Simulation summary

RPBE run on Co diffusing along the (10-13)[1-210] STGB of hcp Ru (remark: the same calculation in r2SCAN missed its lab check) finished: migration barrier of the Co_Ru–V_Ru complex in the [1-210] direction = 1.05 eV, migration barrier of the Co_Ru–V_Ru complex in the [30-3-2] direction = 2.56 eV, Co interstitial(cy) migration barrier along [1-210] = 1.91 eV, Co interstitial(cy) migration barrier along [30-3-2] = 2.85 eV
r²SCAN+rVV10 run on SiO₂(101) (α-cristobalite, 4.9 single silanols/nm²), band of the symmetric Ru-C stretch of CH bonded to two C and Ru (one mode per cell) at the reacting site before the step O-Ru(C5H5)* + H2O + H2O → O-Ru(OH)* + CpH + H2O (earlier: RuCp2 binds at O-H and loses Cp as CpH), 1.6 nm² surface cell finished: average length of the stretching bonds = 2.116 Å, Cartesian interatomic force constant along the bond = 8.6 eV/Å²
DD-PBE0 on HSE06 geometries run on alpha-Al2O3 (space group R-3c), Au on Al's site, charge +1, spin 1/2, about C1 symmetry, nucleus: Al with 6 O at 1.82 to 2.02 Å, 2.86 Å from the atom with the most spin (remark: the isotropic part lacks core polarization) finished: isotropic ²⁷Al HFCC = -6.75 MHz, b(²⁷Al) = (A∥ − A_iso)/2 = 0.45 MHz
rev-vdW-DF2 run on splitting of CH₃C(O)₂CC(O)O* into co-products CH₃C(O)O* and CC(O)O* on the (100) face of rhodium finished: C–C separation in the transition state of the bond undergoing scission = 2.06 Å, ν‡ (magnitude of the imaginary frequency, fixed slab) = 562 cm⁻¹, net adsorbate charge at the transition state from Bader analysis = -1.42 e, ZPVE correction to the forward barrier height = -0.08 eV
ωB97M(2) with measured sublimation enthalpies run on reaction Ir(hfac)(CO)2(g) + 15/2 H2O2(g) → Ir(s) + 7 CO2(g) + 5 H2O(g) + 6 HF(g), hfac: hexafluoroacetylacetonate (remark: the same calculation in ωB97M-V missed its lab check) finished: enthalpy of reaction at 298 K = -27.40 eV
r²SCAN with a full core hole run on amorphous GaZnO_x (Ga/Zn = 2/1), O atom (of a hydroxyl; neighbours Ga at 1.84 Å (which has 4 O), Zn at 2.00 Å (4 O); H at 0.973 Å; 0.97 Å from the defect) at interstitial H (charge +1; as a hydroxyl; nearest metals Ga at 2.5 Å, Zn at 2.6 Å, Ga at 3.2 Å, Zn at 3.3 Å and Ga at 3.3 Å), 1 eV line broadening, absolute energy scale set by the measured peak of ZnO (remark: such values missed their lab check; a learned potential made the glass; includes a lasting rearrangement of the glass) finished: O K-edge XANES onset energy at σ = 0.25 Mb = 533.93 eV, center of gravity of the O K-edge absorption from 528 to 548 eV = 539.44 eV, energy of the absorption maximum in the single-peaked O K-edge spectrum = 537.6 eV
r²SCAN with a full core hole run on amorphous In-Ga-Zn oxide (In:Ga:Zn = 2:1:3), O atom (neighbours Ga at 1.95 Å (which has 5 O), Zn at 2.11 Å (3 O), In at 2.34 Å (5 O), In at 2.36 Å (6 O), In at 2.46 Å (5 O); 2.1 Å from the defect) at an O vacancy (charge 0; the missing O was bonded to 2 In and 1 Zn; nearest metals Zn at 1.3 Å, In at 2.1 Å, In at 2.2 Å, Ga at 2.9 Å and Ga at 3.0 Å), 1 eV broadening, energy scale calibrated to ZnO's measured peak (remark: such values missed their lab check; a learned potential made the glass) finished: O K-edge XANES onset energy at σ = 0.25 Mb = 531.54 eV, center of gravity of the O K-edge absorption from 528 to 548 eV = 538.55 eV, O K-edge XAS peak position (1st of 3 peaks) = 533.0 eV, position of the 2nd of 3 oxygen K-edge absorption peaks = 538.0 eV, position of the 3rd of 3 oxygen K-edge X-ray absorption peaks = 546.0 eV
LAK on r²SCAN geometries run on amorphous In-Ga-Zn oxide (In:Ga:Zn = 3:1:1), O atom (bonded to 1 In and 2 Zn; 3.44 Å from the defect) at interstitial H (charge -1; as a hydroxyl; nearest metals Ga at 2.6 Å, Ga at 2.7 Å, In at 2.7 Å, In at 2.8 Å and In at 3.2 Å) (remark: such values missed their lab check; a learned potential made the glass; metals trap two of the electrons, and in HSE06 such forms are almost never as stable as charge +1) finished: C_Q (e²qQ/h) of ¹⁷O = 4.66 MHz
HSE06 on r²SCAN geometries run on InGaZnO₄ quenched into the amorphous state at 3 K ps⁻¹, O atom (bonded to 3 In and 1 Ga; 2.52 Å from the defect) at an O vacancy with one H 2.1 Å away (charge -1; as H on metal; the missing O was bonded to 2 In, 1 Ga and 1 Zn; the metals nearest to the vacant site are In at 1.3 Å, In at 2.1 Å, Ga at 2.3 Å, Zn at 2.7 Å and Ga at 3.4 Å) (remark: such values missed their lab check; a learned potential made the glass; metals trap two of the electrons, and in HSE06 such forms are almost never as stable as charge +1) finished: C_Q (e²qQ/h) of ¹⁷O = -3.30 MHz
PW6B95-D3(BJ)//ωB97X-D3(BJ) run on gas-phase conversion of RuF₅ to Ru(SiCl₃)F₄ via silylation by Si₂Cl₆ with release of SiCl₃F (remark: not checked against measurements; a species has a lower, rearranged form) finished: ΔH_rxn at 298 K = -292.7 kJ/mol
r²SCAN + T-matrix and Boltzmann transport run on beta-Ga₂O₃ (space group C2/m, #12), Ir dopant on a Ga site, Ga(oct) site, charge state 0, [defect] = 1 × 10²⁰ cm⁻³, axes labelled so that b < c < a (remark: this method missed its lab check) finished: lattice thermal conductivity along the a axis at 300 K = 12.9 W m-1 K-1, lattice contribution to the thermal conductivity along [010] at 300 K = 20.7 W m-1 K-1, phonon thermal conductivity normal to the (001) plane at 300 K = 16.6 W m-1 K-1
r2SCAN run on amorphous In-Ga-Zn-O (In:Ga:Zn = 4:1:1), O atom (bonded to 2 In and 1 Ga; 2.96 Å from the defect) at interstitial H (charge -1; as a hydroxyl; nearest metals Zn at 2.4 Å, In at 2.5 Å, Zn at 2.7 Å, In at 2.8 Å and In at 3.0 Å) (remark: such values missed their lab check; a learned potential made the glass; it may ionize in a larger cell; metals trap two of the electrons, and in HSE06 such forms are almost never as stable as charge +1) finished: C_Q (e²qQ/h) of ¹⁷O = 4.90 MHz, quadrupolar asymmetry parameter ηQ = 0.61
rev-vdW-DF2 run on CH₃NH₂ on Al/Cu-terminated η2-CuAl(001) (axis setting b < c < a) (remark: this method missed its lab check) finished: E_ads (negative if bound) = -1.35 eV, ΔEf (vs. CH₄(g), NH₃(g), H₂(g)) = -0.31 eV
PBEsol run on vacancy-compensated Ca-doped Hf₀.₂₅Zr₀.₇₅O₂ in the antipolar Pbca structure, 3.12% Ca on cation sites, 1.56% V_O on O sites, zero stress, one Zr₂₄Hf₇CaO₆₃ special quasirandom structure (SQS) (remark: not checked against measurements) finished: total energy difference with respect to the polar Pca2_1 polymorph = -11.0 meV per formula unit
r²SCAN+rVV10 run on F₂ on anatase TiO₂(101) fluorinated to 5.2 nm⁻² terminal F plus 5.2 nm⁻² bridging F, molecular adsorption, coverage 0.86 nm⁻² (remark: at best metastable, as a reacted form is lower in r2SCAN+rVV10) finished: d_min(F_ads···Ti_surf), nonbonded = 3.58 Å, largest Δr(F–F) upon adsorption = 0.001 Å
HSE06 run on cubic AlAs, Al-site vacancy, N↑ − N↓ equivalent to 2 μB at q = -1 and 1 μB at q = -2 (remark: the spin is unsure; such values missed their lab check) finished: E_rel (q = -1, from the q = -2 geometry) = 0.27 eV, Huang–Rhys factor on the q = -1 potential energy surface, starting from the q = -2 structure = 18, accepting-mode phonon energy ħΩ for charge state -1, along the -1/-2 configuration coordinate = 14 meV, E_rel (q = -2, from the q = -1 geometry) = 0.30 eV, Huang–Rhys factor on the q = -2 potential energy surface, starting from the q = -1 structure = 19, accepting-mode phonon energy ħΩ for charge state -2, along the -1/-2 configuration coordinate = 15 meV